Relaxed structures from a DFT study of amorphous Ir36Ta54N10; melt-quenched

They can include metastable forms, forms that only their symmetry keeps from distorting, and reference structures, such as a clean host or a free molecule. Many lattices were held, and may come from another functional. Learned potentials proposed many of the starting structures, and made any amorphous part.

A cell of the glass (50 Ir, 14 N and 76 Ta atoms), relaxed in PBEsol with its volume free:
140
Lattice="12.9566 0 0 0 12.9566 0 0 0 12.9566" pbc="T T T"
Ir 9.205 6.693 0.035
Ta 11.82 0.923 0.08
Ta 3.277 8.322 0.092
Ir 4.476 2.196 0.446
Ta 6.601 5.93 0.375
Ta 6.652 0.251 0.494
Ir 6.791 3.42 0.546
Ta 11.055 4.486 0.595
Ta 5.381 10.252 0.714
Ta 12.272 10.272 0.659
Ta 9.072 2.088 0.839
Ir 0.818 8.132 0.937
Ir 2.059 10.624 0.853
Ta 0.813 5.586 1
Ir 0.39 2.733 1.156
Ir 7.9 10.855 1.335
Ir 10.414 12.11 1.318
Ta 3.877 12.605 1.337
Ir 5.33 7.685 1.577
Ta 4.38 4.796 1.697
Ta 8.802 4.794 2.023
Ta 8.059 7.941 2.031
Ta 0.696 12.661 2.014
Ta 11.26 7.23 2.082
N 10.163 3.119 2.27
Ir 10.176 9.562 2.345
Ta 2.808 1.939 2.458
Ir 2.875 7.102 2.543
Ta 6.127 1.907 2.608
N 10.71 5.398 2.628
Ir 8.405 0.387 2.707
Ta 11.197 1.338 2.801
Ir 2.073 4.384 2.867
Ir 3.871 10.086 2.888
Ta 5.998 11.856 3.039
Ta 12.22 4.079 3.2
Ta 1.262 9.463 3.166
Ta 6.636 4.48 3.542
N 1.585 0.807 3.582
Ir 0.467 6.56 3.611
Ta 11.69 11.266 3.591
Ir 5.13 6.517 3.915
Ta 6.344 9.021 3.864
Ta 8.731 11.053 3.883
Ta 8.905 2.642 4.025
N 0.722 11.385 4.124
Ta 2.705 12.051 4.147
N 12.441 2.313 4.274
Ir 7.938 6.49 4.288
Ir 11.984 8.643 4.272
Ir 4.778 0.658 4.386
Ta 4.207 3.482 4.402
Ta 9.454 8.485 4.648
Ta 10.438 5.683 4.715
N 6.839 10.963 4.796
Ta 2.803 5.878 4.947
Ir 10.234 0.197 4.976
Ta 0.063 0.412 4.951
Ta 1.351 2.974 5.01
Ta 3.797 8.673 5.005
Ta 7.501 0.183 5.298
Ir 6.615 2.616 5.425
Ir 1.353 7.989 5.686
Ta 11.223 2.873 5.933
Ta 0.107 5.239 5.949
Ir 10.534 10.614 5.902
Ta 5.082 11.169 5.915
Ta 0.206 10.385 6.14
N 1.533 1.265 6.156
Ir 5.297 4.959 6.264
Ta 6.413 7.362 6.308
Ta 3.513 1.646 6.355
Ta 7.748 9.852 6.355
Ta 8.314 4.496 6.483
Ta 11.678 7.834 6.717
Ir 8.943 1.963 6.839
Ir 9.065 7.181 6.789
Ir 2.745 10.201 6.893
Ir 5.66 0.363 7.055
Ir 3.779 7.029 7.152
Ta 1.842 12.482 7.241
Ta 2.917 4.243 7.326
Ir 8.976 12.17 7.314
Ta 11.517 0.095 7.407
Ir 11.014 5.304 7.514
Ta 0.629 2.258 7.799
Ir 5.211 9.281 7.761
Ta 5.927 3.051 7.91
N 12.242 9.372 7.941
Ta 1.319 6.785 7.986
Ta 9.974 9.537 8.332
N 0.367 0.18 8.593
Ta 7.043 11.177 8.605
Ir 11.091 2.87 8.681
Ta 5.831 5.88 8.772
Ir 7.543 8.337 8.755
Ir 3.923 1.709 8.866
Ir 0.367 4.637 8.916
Ta 4.304 11.766 8.94
Ta 8.888 5.887 9.037
Ta 12.891 10.97 9.022
Ta 2.88 8.93 9.085
Ir 8.006 3.459 9.177
Ta 9.146 1.072 9.321
Ir 6.374 0.647 9.501
Ir 3.367 5.674 9.494
Ta 11.963 7.641 9.488
Ir 10.444 11.847 9.622
N 1.102 7.902 9.698
Ta 2.026 0.2 9.98
Ta 12.13 0.795 10.234
Ta 2.562 3.332 10.347
Ir 10.963 5.234 10.346
Ta 5.35 8.937 10.51
Ir 8.571 10.224 10.549
N 1.014 1.908 10.643
Ir 9.546 7.832 10.6
Ta 5.598 3.773 10.84
Ir 7.052 6.575 10.904
Ta 1.173 6.146 11.064
N 3.256 9.005 11.104
Ir 11.431 9.868 11.07
Ta 4.559 0.786 11.339
Ta 6.487 11.441 11.312
Ta 1.045 9.13 11.372
Ir 7.64 1.78 11.482
Ir 10.37 2.407 11.473
Ta 12.881 3.421 11.519
Ta 3.372 11.091 11.531
Ta 8.529 4.367 11.666
Ta 4.218 5.941 11.816
Ir 0.577 11.78 11.754
Ta 9.28 12.514 11.939
N 12.523 5.382 12.189
Ta 11.706 7.293 12.314
Ir 7.14 8.703 12.514
Ta 1.878 1.141 12.588
N 4.973 12.073 12.618
Ir 2.579 4.018 12.835
Ta 9.594 9.452 12.818

A cell of the glass (50 Ir, 14 N and 76 Ta atoms), relaxed in PBEsol with its volume free:
140
Lattice="12.9597 0 0 0 12.9597 0 0 0 12.9597" pbc="T T T"
Ta 5.991 4.137 0.038
Ta 10.082 6.239 0.008
Ta 9.657 0.516 0.09
Ir 7.339 6.39 0.063
Ta 0.401 10.653 0.292
Ta 7.05 1.589 0.38
Ir 1.909 6.638 0.356
Ta 7.221 11.631 0.377
Ta 12.613 0.507 0.719
Ta 1.08 3.548 0.669
Ta 3.53 8.733 0.745
Ta 11.219 3.197 0.799
Ir 11.558 8.321 0.822
Ta 10.409 10.684 0.782
Ta 6.461 8.663 1.02
N 5.263 2.422 1.131
Ir 4.71 6.299 1.135
Ta 2.922 11.9 1.301
Ir 8.926 8.203 1.424
Ta 8.665 4.163 1.516
Ta 12.633 5.745 1.618
N 10.876 1.23 1.698
N 10.643 5.001 1.728
N 12.125 11.594 1.723
Ir 1.928 1.34 1.769
Ta 0.844 8.52 1.935
Ta 5.189 0.58 2.179
Ta 3.803 3.397 2.284
Ir 8.348 10.607 2.382
Ta 6.94 6.037 2.656
Ir 6.566 3.117 2.811
Ta 9.323 1.919 2.894
Ta 2.585 6.402 2.9
Ta 5.598 10.632 3.046
Ta 0.756 11.79 3.05
Ta 10.567 12.339 2.998
Ir 7.535 0.013 3.06
Ta 9.868 6.443 3.076
Ir 2.95 9.685 3.051
Ir 12.368 1.76 3.166
Ir 5.231 7.969 3.192
Ta 10.856 9.28 3.243
Ta 1.054 3.909 3.372
N 12.714 8.629 3.605
Ta 11.041 4.102 3.856
Ir 3.576 12.178 3.898
N 2.886 4.599 3.955
Ta 7.9 8.578 3.959
Ir 4.492 1.749 4.318
Ta 12.661 6.687 4.333
Ta 1.859 1.197 4.36
Ta 4.917 4.866 4.4
N 8.175 6.478 4.418
Ta 8.091 4.314 4.574
N 9.536 2.731 4.729
N 1.738 7.086 4.762
Ta 1.113 9.206 4.95
Ir 8.454 11.121 4.94
Ir 11.941 11.057 4.932
Ta 3.62 7.879 5.131
Ir 5.827 9.532 5.393
Ta 6.192 12.389 5.428
Ta 12.216 0.631 5.559
Ir 0.168 3.085 5.622
Ir 10.237 8.844 5.607
Ta 8.536 1.075 5.652
Ta 2.901 3.262 5.721
Ir 1.394 11.987 5.727
Ta 6.57 6.705 5.796
N 6.409 4.585 5.943
Ta 6.099 2.524 6.034
Ta 9.64 6.35 6.033
Ta 3.527 10.471 6.005
N 4.342 6.291 6.168
Ir 11.968 5.135 6.538
Ta 3.974 0.295 6.606
Ta 9.991 3.374 6.598
Ta 2.088 6.011 6.581
Ir 12.736 7.748 6.801
Ta 10.271 11.224 6.821
Ta 7.829 9.316 6.971
N 8.002 2.431 7.282
Ta 0.141 10.365 7.343
Ta 1.574 1.225 7.404
Ta 4.639 4.746 7.45
Ir 10.476 0.76 7.501
Ir 7.97 11.983 7.608
N 12.489 1.046 7.715
Ta 7.558 4.494 7.713
Ta 4.923 7.951 7.708
Ir 5.4 11.051 7.849
Ta 2.069 8.383 8.137
Ta 10.638 8.394 8.09
Ir 4.288 2.244 8.223
Ir 2.443 11.395 8.189
Ta 6.66 1.056 8.327
Ta 12.077 2.918 8.493
Ta 1.903 3.808 8.496
Ta 8.063 7.13 8.522
Ir 10.141 5.272 8.565
Ta 12.86 5.992 8.821
Ir 11.505 10.874 9.147
Ir 3.031 6.178 9.177
Ta 9.196 2.722 9.276
Ir 8.935 9.901 9.297
Ir 5.807 5.991 9.434
Ir 12.787 8.437 9.544
Ta 0.019 0.22 9.581
Ir 6.403 8.862 9.621
Ta 9.679 12.647 9.617
Ta 3.948 9.68 9.746
N 0.171 4.153 9.874
Ir 2.568 1.8 10.14
Ir 6.767 3.423 10.131
Ta 3.735 12.5 10.08
Ta 6.71 11.558 10.199
Ta 1.073 10.592 10.305
Ta 4.217 3.982 10.443
Ir 10.089 7.306 10.445
Ir 5.305 1.394 10.806
Ta 8.167 5.471 10.777
Ta 11.212 4.62 10.884
Ir 7.966 1.005 10.955
Ir 10.9 1.76 11.099
Ta 1.529 5.305 11.085
Ir 2.279 8.166 11.051
Ta 0.35 2.505 11.214
Ta 11.31 9.381 11.418
Ta 4.759 7.107 11.526
Ta 8.191 8.666 11.613
Ir 11.726 12.063 11.601
Ir 9.056 11.261 11.658
Ir 12.5 6.819 11.767
Ir 1.461 12.938 11.81
Ir 5.51 9.888 12.028
Ir 8.95 3.344 12.058
Ir 2.936 10.666 12.059
Ir 4.969 12.437 12.633
Ta 3.529 1.813 12.677
Ir 3.386 4.524 12.745

A cell of the glass (50 Ir, 14 N and 76 Ta atoms), relaxed in PBEsol with its volume free:
140
Lattice="13.0102 0 0 0 13.0102 0 0 0 13.0102" pbc="T T T"
Ir 5.106 5.873 0.113
Ta 2.262 6.1 0.093
Ta 3.05 1.359 0.346
Ir 1.773 8.609 0.422
Ta 10.045 6.54 0.516
Ir 11.104 1.267 0.573
Ta 6.005 1.424 0.603
Ir 8.254 10.212 0.601
Ta 1.728 11.418 0.609
Ir 4.515 3.486 0.827
Ir 4.673 11.945 0.867
N 11.63 5.279 1.241
Ta 12.634 7.152 1.333
Ir 7.653 4.006 1.366
Ir 5.955 8.127 1.381
Ta 10.318 3.68 1.533
Ta 10.661 9.554 1.462
Ir 7.792 12.69 1.532
Ta 3.809 9.467 1.696
Ir 11.842 11.995 1.696
Ta 1.733 3.486 1.88
Ir 1.354 0.565 1.993
Ir 0.178 9.795 2.104
Ta 8.298 8.06 2.255
Ta 6.422 10.661 2.405
Ir 3.6 5.422 2.475
Ta 6.2 5.643 2.606
Ta 9.858 0.297 2.653
Ta 12.24 1.758 2.934
Ta 7.852 2.167 3.039
Ir 9.274 5.726 3.025
Ir 5.714 0.331 3.078
Ta 3.387 12.304 3.12
Ta 12.318 4.86 3.233
Ta 1.944 7.178 3.158
Ta 4.397 2.631 3.254
N 9.669 9.284 3.298
N 12.823 6.969 3.482
N 0.572 3.16 3.737
Ir 4.448 7.895 3.73
Ta 0.417 11.926 3.744
Ta 10.843 7.603 3.801
Ir 2.429 9.971 3.812
Ir 10.173 2.974 4.179
Ta 10.834 10.808 4.192
N 7.028 10.623 4.339
Ta 1.868 1.511 4.425
Ir 7.061 7.171 4.444
Ir 7.701 4.383 4.503
Ta 2.103 4.388 4.556
Ta 0.121 8.988 4.586
Ta 7.685 12.546 4.727
Ta 5.043 10.482 4.835
Ir 5.036 4.687 4.894
Ta 8.477 9.394 5.014
Ir 6.384 2.145 5.116
Ta 10.224 0.637 5.546
Ta 10.137 5.292 5.508
Ta 0.103 6.253 5.543
N 9.348 11.542 5.466
Ta 4.788 0.181 5.647
Ta 12.492 3.158 5.622
Ir 12.705 0.393 5.758
Ta 2.247 11.89 5.808
Ir 3.153 6.379 5.874
Ta 2.855 8.9 6.074
Ta 3.786 2.793 6.165
Ir 5.427 8.15 6.21
N 2.884 0.816 6.287
Ir 12.343 10.732 6.396
Ta 10.89 8.134 6.551
Ta 7.71 6.98 6.893
Ta 7.387 4 6.999
Ir 0.567 8.466 7.043
N 8.886 8.927 6.986
Ir 9.905 2.987 7.161
Ta 8.025 1.099 7.261
Ir 4.326 10.755 7.284
Ta 1.355 1.703 7.401
Ta 1.531 4.49 7.393
Ta 9.924 10.967 7.351
Ir 11.855 4.931 7.473
Ta 4.852 5.306 7.587
Ir 5.581 1.914 7.705
Ta 6.968 9.613 7.75
Ir 1.534 10.762 7.936
Ir 6.477 12.245 7.923
Ir 9.396 5.565 8.204
Ir 10.381 0.463 8.324
Ta 3.523 0.084 8.366
Ta 2.635 7.016 8.376
Ta 12.756 12.56 8.38
Ta 12.059 2.538 8.839
Ir 5.324 7.641 8.813
N 3.079 5.035 8.863
Ir 12.937 6.79 8.886
Ta 9.575 8.483 8.945
Ta 3.446 3.008 9.06
N 1.167 3.111 9.067
Ta 12.272 9.531 9.079
Ir 3.17 9.387 9.327
Ir 6.213 3.657 9.52
Ta 7.115 6 9.538
Ta 8.836 3.126 9.702
Ta 5.316 10.693 9.794
Ta 8.115 11.195 9.922
Ta 6.541 0.954 10.029
Ir 10.659 11.24 10.09
Ta 11.125 5.006 10.19
N 2.692 12.919 10.199
Ta 1.261 5.038 10.25
Ta 1.513 1.527 10.456
Ir 7.208 8.715 10.503
Ta 1.568 11.281 10.46
Ir 9.152 0.578 10.618
Ta 4.208 5.152 10.7
Ir 9.262 6.736 10.802
Ta 1.524 8.266 10.918
N 2.693 6.596 10.982
Ta 12.17 0.088 11.244
Ir 4.583 2.363 11.331
Ir 11.151 2.64 11.269
Ta 12.071 7.247 11.256
Ta 4.44 7.8 11.424
Ta 4.249 12.764 11.453
Ta 9.709 9.149 11.69
Ta 6.664 3.906 11.99
Ir 3.539 10.206 11.979
Ir 7.001 12.388 12.016
Ir 9.224 4.356 12.135
N 0.497 11.801 12.106
Ir 2.343 3.656 12.157
Ta 12.415 10.01 12.248
Ta 6.073 9.985 12.439
Ta 7.384 6.962 12.591
Ta 8.747 1.807 12.744
Ta 12.715 4.477 12.663
Ta 9.936 11.958 12.735
Ir 0.442 1.931 12.888
N 11.255 8.246 12.945

A cell of the glass (50 Ir, 14 N and 76 Ta atoms), relaxed in PBEsol with its volume free:
140
Lattice="13.0006 0 0 0 13.0006 0 0 0 13.0006" pbc="T T T"
Ta 2.185 6.141 0.032
Ir 5.032 5.83 0.092
Ta 3.078 1.335 0.387
Ta 6.021 1.398 0.54
Ta 10.008 6.553 0.543
Ir 1.775 8.637 0.458
Ir 11.132 1.298 0.634
Ir 8.307 10.236 0.559
Ta 1.698 11.465 0.581
Ir 4.53 3.431 0.871
Ir 4.716 11.97 0.916
N 11.537 5.246 1.264
Ir 5.863 8.058 1.348
Ir 7.51 3.941 1.363
Ta 12.59 7.128 1.355
Ta 10.633 9.536 1.44
Ta 10.209 3.658 1.541
Ir 7.761 12.656 1.472
Ta 3.82 9.512 1.716
Ir 11.821 11.987 1.722
Ir 1.218 0.647 1.941
Ta 1.74 3.456 1.916
Ir 0.16 9.804 2.089
Ta 8.223 8.056 2.198
Ir 3.475 5.421 2.378
Ta 6.463 10.613 2.431
Ta 9.825 0.218 2.622
Ta 6.073 5.615 2.599
Ta 7.836 2.098 2.986
Ir 9.101 5.673 3.048
Ir 5.762 0.309 3.111
Ta 1.916 7.196 3.118
Ta 3.346 12.403 3.099
Ta 12.13 1.644 3.155
Ta 12.294 4.744 3.185
Ta 4.59 2.709 3.345
N 9.659 9.211 3.25
N 12.768 6.875 3.441
Ta 10.766 7.504 3.745
Ir 4.371 7.912 3.723
N 0.535 3.102 3.753
Ir 2.392 10.071 3.774
Ta 0.439 11.92 3.776
Ir 10.065 3.01 4.199
Ta 10.895 10.676 4.177
Ta 1.895 1.521 4.431
Ir 6.966 7.185 4.403
N 6.986 10.55 4.383
Ir 7.449 4.323 4.516
Ta 0.095 8.891 4.477
Ta 2.096 4.349 4.593
Ir 4.804 5.024 4.933
Ta 4.989 10.55 4.859
Ta 8.497 9.342 4.952
Ta 7.579 12.404 5.01
Ir 6.738 1.849 5.271
N 9.427 11.575 5.289
Ta 10.13 0.711 5.49
Ta 10.035 5.263 5.516
Ta 12.973 6.157 5.464
Ta 4.752 0.255 5.577
Ta 12.484 3.162 5.678
Ir 12.647 0.356 5.812
Ta 2.196 11.969 5.918
Ir 2.811 6.469 5.988
Ta 2.85 9.004 5.977
Ta 3.942 2.896 6.152
Ir 5.276 8.002 6.221
N 2.913 0.928 6.292
Ir 12.424 10.574 6.369
Ta 10.881 8.091 6.517
Ta 7.676 6.961 6.832
Ir 0.653 8.212 6.92
N 8.878 8.916 6.919
Ta 7.426 3.949 7.032
Ir 9.939 3.003 7.226
Ta 9.967 10.931 7.224
Ir 4.252 10.782 7.326
Ta 1.398 1.759 7.382
Ta 1.474 4.569 7.419
Ir 11.843 4.972 7.505
Ta 8.236 1.006 7.644
Ta 4.824 5.479 7.568
Ir 5.691 1.802 7.689
Ta 6.928 9.552 7.66
Ir 6.54 12.158 7.704
Ir 1.566 10.512 7.945
Ir 10.683 0.447 8.21
Ir 9.385 5.601 8.199
Ta 12.98 12.445 8.316
Ta 3.666 0.138 8.374
Ta 2.636 7.129 8.594
Ta 12.114 2.575 8.928
Ta 3.525 3.067 8.925
N 3.052 5.074 8.855
Ir 5.37 7.672 8.863
Ta 9.52 8.488 8.88
Ir 12.9 6.803 8.996
Ta 12.304 9.419 9.003
N 1.224 3.118 9.083
Ir 6.147 3.707 9.447
Ta 7.141 6.019 9.544
Ir 3.328 9.48 9.475
Ta 8.816 3.199 9.765
Ta 5.479 10.796 9.795
Ta 8.186 11.254 9.785
Ir 10.72 11.198 9.975
Ta 6.511 1.048 10.086
Ta 11.099 5.01 10.231
N 2.765 12.856 10.151
Ta 1.249 4.978 10.254
Ta 1.683 1.533 10.432
Ir 9.27 0.624 10.476
Ir 7.258 8.758 10.495
Ta 1.573 11.278 10.458
Ta 4.2 5.188 10.663
Ir 9.297 6.778 10.809
N 2.687 6.657 10.884
Ta 1.506 8.347 10.943
Ta 12.153 0.135 11.112
Ir 4.495 2.368 11.268
Ir 11.076 2.689 11.357
Ta 12.153 7.176 11.373
Ta 4.45 7.828 11.46
Ta 4.276 12.72 11.465
Ta 9.742 9.183 11.636
Ta 6.597 3.874 11.946
Ir 7.114 12.375 11.919
Ir 3.575 10.24 12.045
N 0.469 11.843 12.069
Ir 2.328 3.668 12.227
Ir 9.094 4.419 12.166
Ta 12.413 10.038 12.229
Ta 7.356 6.921 12.545
Ta 6.115 9.983 12.459
Ta 8.758 1.787 12.665
Ir 0.458 1.861 12.733
Ta 12.683 4.434 12.731
Ta 9.985 11.991 12.661
N 11.248 8.252 12.934
